First-principles data

Crystal	Symmetry	Case	Theory	Substitution energy [eV]
FeSb4	C2	Co substituting for Fe, 1 in 6	HSE06	-0.57